compound  space group  case  method  remark  result
fragmentation of surface-bound Mo(HBr)(NH)Br2 into surface-bound Mo(NH)Br2 and HBr on the (001) face of beta-Mo2N terminated by molybdenum and nitrogen  -  -  RPBE//rev-vdW-DF2  this method puts whole depositions too far uphill  surface reaction energy ΔE, each adsorbate in its own cell -0.08 eV
freestanding (110)-oriented HfO2 thin film 8 cation layers thick, cut from the ferroelectric orthorhombic Pca2_1 phase  -  polar axis c, with 4 H2O taken up on each face per 36 Å² cell  one-shot HSE06 on r²SCAN+rVV10 orbitals and geometries  not checked against measurements; some molecules are loosely bound and turn easily; sensitive to the arrangement of H  change in ionization potential relative to the bare film (from the bulk VBM, averaged over both surfaces) 0.52 eV
reaction SiO2(g) → SiO(g) + O(g)  -  -  PBE0-D3(BJ)//ωB97X-D3(BJ)  not checked against measurements  BDE(0 K) 4.29 eV
B2 PdCu  Pm-3m, #221  -  PBEsol + Boltzmann transport  the same calculation in r2SCAN missed its lab check  electron mean free path at 295 K, ρλ/ρph 19.5 nm; λe (current-weighted, T = 295 K) 26.8 nm
the gas-phase addition MoO2I2 + HI → MoO(OH)I3  -  -  transition-state theory with Eckart tunneling on ωB97M-V//ωB97X-D3(BJ)  not checked against measurements; part of the path wasn't followed, so the barrier may be higher; may be far slower at low pressure  common logarithm of the limiting high-pressure reaction probability per collision at 100 °C -13.0; common logarithm of the limiting high-pressure reaction probability per collision at 200 °C -11.3; common logarithm of the limiting high-pressure reaction probability per collision at 300 °C -10.1; common logarithm of the limiting high-pressure reaction probability per collision at 400 °C -9.3
wurtzite Al0.67Sc0.33N with Ca on 4.17% of the cation sites and Ti on 4.17% of the cation sites  -  stress-free, one quasi-random Al28Sc16Ti2Ca2N48 cell  DFT-HSE06  -  basal-plane static dielectric constant at fixed strain 9.72; ε33^S (static) 13.51
alpha-quartz SiO2  -  V_Si, net spin 1 μB at charge -1 and 0 μB at charge -2, in a metastable form at charge -1  DFT-r2SCAN  one charge is never the lowest (negative U); this method missed its lab check  ε(-1/-2) − Ev 2.97 eV; Ec − ε(-1/-2) 3.63 eV
amorphous multicomponent oxide with In, Ga and Zn cations in a mole ratio of 2:1:1  -  In atom (bonded to 6 O; 3.94 Å from the defect) at an O vacancy holding two H (charge 0; as two H on metals; the missing O was bonded to 4 In; nearest metals In at 1.9 Å, In at 2.4 Å, In at 2.6 Å, In at 3.5 Å and In at 3.6 Å)  HSE06 on r²SCAN geometries  such values missed their lab check, which had only other elements; a learned potential made the glass; includes a lasting rearrangement of the glass  ¹¹⁵In quadrupolar coupling constant C_Q -165 MHz
reaction IrCp(CO)2* → IrCp(CO)* + CO* on Ir(211)  -  -  rev-vdW-DF2  this method missed its lab check; a pose with a barely broken bond is lower; it probably has a faster way to split  forward barrier Ea,fwd, referenced to the adsorbed reactant 0.07 eV
bare Al(111) surface  -  C atom (in C8H10O2Ru; bonded to 2 H, C and Ru; one of 2 alike) of the adsorbed product of the step Ru(dmbd)(CO)3 → Ru(dmbd)(CO)2* + CO* (dmbd = 2,3-dimethylbutadiene), coverage 0.91 per nm²  r²SCAN+rVV10  the product may have lower forms  d_min(C–H) 1.08 Å; longest C–H bond length 1.09 Å; internuclear distance of the carbon-carbon bond 1.43 Å; carbon–ruthenium bond length 2.28 Å; Δz above the uppermost heavy atom of the adsorbate-free surface 3.2 Å
c-BN  -  F_i  DD-RSH-CAM  -  dNN(F–N) at q = +1 1.34 Å; dNN(F–B) at q = 0 1.28 Å; dNN(F–B) at q = -1 1.58 Å
amorphous Ga2O3  -  Ga atom (with a share of the trapped electrons; neighbours O at 1.86, 1.88 and 1.92 Å; nearest metal Ga at 2.41 Å; 4.73 Å from the defect) at interstitial H (charge -1; as a hydroxyl; nearest metals Ga at 2.4 Å, Ga at 2.5 Å, Ga at 2.5 Å, Ga at 2.6 Å and Ga at 2.9 Å)  LAK ΔSCF on r²SCAN geometries  not checked against measurements; a learned potential made the glass; metals trap two of the electrons, and in HSE06 such forms are almost never as stable as charge +1; without the cell's charged background, about 0.2 eV higher per unit of positive charge  Ga 2p core-level binding energy shift relative to the Ga average in the defect-free film -0.36 eV
interstitial O in amorphous InGaZnO4  -  at a site where it rests at charge 0 as a peroxide ion, with O bonded to Zn at 1.94 Å, In at 2.19 Å, and O bonded to In at 2.16 Å, In at 2.20 Å, In at 2.30 Å  DD-PBE0  a learned potential made the glass; not checked against measurements, and a related check on crystals missed; a single hole may be bound too weakly; one site in one model  Ec − ε(0/-1) 0.85 eV; Ec − ε(-1/-2) 1.41 eV; ε(0/-1) − Ev 2.68 eV; ε(-1/-2) − Ev 2.12 eV
glassy GeO2  -  reaction Ge-O + H2O → Ge-OH + H-O of one molecule with one Ge-O bond, at one 1.75 Å bond picked for a low transition state, with the attacked Ge bonded to 4 O, and the leaving O to 2 Ge at an angle of 126° to the bond  rev-vdW-DF2 on r²SCAN+rVV10 geometries  barely checked against measurements; a learned potential made the glass; probably about 0.2 eV too low, to judge by coupled cluster on molecules  energy of the transition state with respect to the separated reactants (free molecule and glass) 0.02 eV; reaction barrier measured from the molecule's most stable state beside the bond 0.61 eV
protonolysis reaction TiI4 + CH3CH(CH3)OH → Ti(CH3CH(CH3)O)I3 + HI in the gas phase  -  -  ωB97X-D3(BJ)  -  Ti-O bond length in the first product (bond formed by the reaction) 1.71 Å; Mayer bond order of the first product's new titanium–oxygen bond 1.24; Hirshfeld charge q(Ti) in the first product 0.30 e; newly formed H–I bond distance in product 2 1.61 Å; Mayer bond order of the second product's new hydrogen–iodine bond 0.99
amorphous In-Ga-Zn oxide (In:Ga:Zn = 1:2:1)  -  In atom (neighbours O at 2.07, 2.09, 2.11, 2.15 and 2.34 Å; nearest metal Ga at 3.10 Å; 6.45 Å from the defect) at an O vacancy holding one H (charge 0; as H on metal; the missing O was bonded to 1 In and 2 Ga; nearest metals Ga at 1.9 Å, Ga at 1.9 Å, Zn at 3.0 Å, Ga at 3.1 Å and Ga at 3.2 Å)  LAK on r²SCAN geometries  not checked against measurements; a learned potential made the glass; the isotropic part lacks core polarization; this form is never the stable one in HSE06  ¹¹⁵In isotropic hyperfine coupling constant 146 MHz; ¹¹⁵In hyperfine interaction along the principal axis of weakest coupling 128 MHz; intermediate-magnitude principal value of the ¹¹⁵In hyperfine tensor 130 MHz; strongest principal hyperfine coupling to the indium-115 nucleus 179 MHz
amorphous MoO3 with 4.1 × 10¹⁴ OH/cm² (model of Mo native oxide)  -  reaction O-H* + Hf(NMe2)4 → O-Hf(NMe2)3* + HNMe2 (Hf(NMe2)4 = tetrakis(dimethylamido)hafnium) at a full inhibitor layer of aniline (bound by aniline + OH* → C6H6N* + H2O; 2.7 per nm²), less one molecule per cell,, 1.46 nm² cell, gas at 10 Pa  transition-state theory on HSE06-D3(BJ)//r²SCAN+rVV10  not checked against measurements; from a constrained structure, not a true saddle; one patch of a glass that a learned potential made; the true top may be higher; with estimated vibrations  activation energy of the reaction from the adsorbed state, from the local Arrhenius slope at 250 °C 0.73 eV; log10 of the rate constant from the adsorbed state in s⁻¹ at 250 °C 6.1; base-10 logarithm of the reverse rate coefficient in s⁻¹ at 250 °C -3.0; log10 of the reaction probability at 250 °C 0.0
gaseous Ti(NEtMe)⁺  -  triplet, rearranged, cation of: (ethylmethylamido)titanium  B2GP-PLYP-D3(BJ)//ωB97X-D3(BJ)  the singlet is spin-contaminated, so the true gap is probably about twice this  singlet–triplet electronic energy gap (ES − ET) 0.42 eV
aqueous oxidation of the Si-Si bond of Si(SiH3)(NH2)(OH)-SiH3 (a cluster model of silicon with nitrogen) by H2O2  -  3 further explicit waters, etchant at 1 mol/L, multistep oxidation  ωB97M-V/C-PCM//B3LYP-D4  this method missed its lab check  relative Gibbs energy of the pre-reactive complex (25 °C, separated reactants as zero) 35.8 kJ/mol; Gibbs free energy of the first transition state (Si-O bond formation and 4 H transfers) relative to the separated reactants at 25 °C 68.6 kJ/mol; ΔGIM relative to the sum of the isolated reactants (adduct intermediate, T = 25 °C) -10.4 kJ/mol; ΔG(25 °C) for separated reactants → TS2 (Si–Si and O–O cleavage with Si–O formation and H transfer) 52.1 kJ/mol; free energy of the product complex with respect to the isolated reactants at 25 °C -544.4 kJ/mol
tetragonal (P42/nmc) Hf0.5Zr0.5O2 co-doped with La on 3.12% and Y on 3.12% of the cation sites, with compensating vacancies on 1.56% of the O sites  -  stress-free, one quasi-random Hf15Zr15LaYO63 cell  DFT-PBEsol  the same calculation in r2SCAN+rVV10 missed its lab check; the tetragonal cell is distorted, and is tetragonal only on average  energy relative to the polar o-phase (Pca2_1) 17.3 meV per formula unit
anatase TiO2  -  (112) film at 0% biaxial strain, space group I41/amd, the ideal anatase cell's axes a ≤ b, single domain at 0 K and fixed strain  DFT-PBEsol  the same calculation in r2SCAN+rVV10 missed its lab check  average total (electronic + ionic) dielectric constant 52.0; static dielectric constant εs normal to the film plane 55.0; static κ along the a axis 63.2; static dielectric constant along b 63.2; static permittivity parallel to the c axis 29.6
HfO2 (polar orthorhombic Pca2₁) doped with Mg on 3.12% of the cation sublattice and charge-balanced by vacancies on 1.56% of O sites  -  clamped to the polar phase's (111) plane at 0% biaxial strain, in its own lowest orientation, one quasi-random Hf31MgO63 cell  DFT-PBEsol  not checked against measurements  computed electronic band gap (counting any defect levels) 3.77 eV
2-atom Co cluster on CH3-covered Si(111) with full coverage of one CH3 on each top-layer Si atom  -  lowest form found, unreacted with the surface  rev-vdW-DF2  the same calculation in r2SCAN+rVV10 missed its lab check; may include a change of the surface itself; an atom lies within the surface; a much lower form may have been missed; the flat form isn't level  formation energy per metal atom (reference: bulk metal) 1.33 eV; cohesive energy per atom of the adsorbed cluster, including its bonding to the surface, vs. free atoms (positive = bound) 3.84 eV
adsorbate-free (111) surface of CoSi2 with Si/Co/Si as its top three atomic layers  -  surface Co atom (bonded to 7 Si, and to C of the adsorbate; 0.4 Å below the adsorbate-free surface's top heavy atom) beside reacted acetic acid (split into C2H3O (on Co and Si) and OH (on Si)), coverage 0.91 per nm²  r²SCAN+rVV10  other products may be lower  d_min(Co–Si) 2.26 Å; longest Co–Si bond length 2.44 Å; Co(surface)-C(adsorbate) bond distance 1.87 Å
adsorbed iodine atom on TiSi(210) with Si termination (unit cell with b < c < a)  -  -  rev-vdW-DF2  -  vibrational zero-point energy change accompanying adsorption 0.01 eV; Bader net charge Q_ads -0.48 e; ΔWF on adsorption, 0.97 nm² per adsorbate 0.13 eV; ω_max of the adsorbate (harmonic) 106 cm^-1
amorphous multicomponent oxide with In, Ga and Zn cations in a mole ratio of 2:3:1  -  interstitial H (charge 0; as H on metal; nearest metals Zn at 1.8 Å, Ga at 2.6 Å, Ga at 2.7 Å, Ga at 2.9 Å and Zn at 3.1 Å)  LAK on r²SCAN geometries  not checked against measurements; a learned potential made the glass; this form is never the stable one in HSE06  overall ESR hyperfine broadening from In, Ga and H nuclei (standard deviation σ) 18.7 mT; standard deviation of the complete electron paramagnetic resonance line shape from hyperfine coupling to all indium, gallium and hydrogen nuclei but the single largest contributor 2.6 mT; spin delocalization (participation ratio, fraction of the ~170-atom cell) 0.030
CH on Zn-precovered Rh(111) (15.9 Zn/nm²)  -  1.01 nm² cell  r²SCAN+rVV10//rev-vdW-DF2  the same calculation in rev-vdW-DF2 missed its lab check on clean surfaces; the slab's lower magnetic state isn't used  formation energy (reference species: CH4(g), H2(g)) 3.01 eV; shift in adsorption energy vs. the clean surface (positive if weaker) 2.41 eV
β-Si3N4  P63/m, #176  P_Si, charge 0, spin 1/2, about C1 symmetry, nucleus: N with 1 P at 1.69 Å and 2 Si at 1.74 to 1.75 Å, 1.69 Å from the atom with the most spin  DFT-HSE06  this charge is never the stable one  atomic p spin population ρp (PAW sphere) 0.028 electrons
W3 adsorbed on clean wurtzite ZnO(10-10)  -  unreacted with the surface  r²SCAN+rVV10  this method missed its lab check; rests on an intact structure that is metastable against reacting with the surface  energy of the heaped or upright form less the flat-lying form 0.49 eV
loss of one I atom from adsorbed AlI3 to the surface, forming AlI2* and I*, on Al-terminated Al3Ta(110)  -  -  rev-vdW-DF2  this method puts whole depositions too far uphill  surface reaction energy ΔE, each adsorbate in its own cell 0.26 eV
adsorbed ruthenium cluster of 6 atoms on the clean Ta-terminated θ-TaN(0001) surface  -  lowest form found, unreacted with the surface  r²SCAN+rVV10  this method missed its lab check; the program warned about an electronic state; the slab's magnetism may be an artefact  binding energy per atom relative to isolated adatoms (positive = bound) -0.22 eV; formation energy per metal atom (reference: bulk metal) -0.10 eV; cohesive energy per atom of the adsorbed cluster, including its bonding to the surface, vs. free atoms (positive = bound) 6.77 eV; ΔE of fission into supported clusters of size 3 and 3 0.08 eV
SrSnP  P4/nmm, #129  r2SCAN structure  DFT-HSE06  without dispersion, so weakly bound layers or chains may lie too far apart  specific Sharvin conductance, (001) plane 0.132 ×10¹⁵ S/m²; specific Sharvin conductance, (100) plane 0.354 ×10¹⁵ S/m²; specific Sharvin conductance, (110) plane 0.335 ×10¹⁵ S/m²; specific Sharvin conductance, (101) plane 0.322 ×10¹⁵ S/m²; specific Sharvin conductance, (111) plane 0.320 ×10¹⁵ S/m²